Calculated properties

Cs2AgAs (No. 63); HSE06; shear modulus (Hill average) 6.18 GPa; Poisson's ratio (Hill average) 0.290; longitudinal speed of sound in a polycrystal 2.058 km/s; transverse speed of sound in a polycrystal 1.119 km/s; elastic Debye temperature 110.8 K
V3MoRu12 (No. 44); GGA-PBEsol; shear modulus (Hill average) 141.9 GPa; Young's modulus (Hill average) 369.0 GPa; highest zone-centre vibration of the computed cell 260.7 cm⁻¹; Poisson's ratio (Hill average) 0.300; longitudinal speed of sound in a polycrystal 6.621 km/s; transverse speed of sound in a polycrystal 3.540 km/s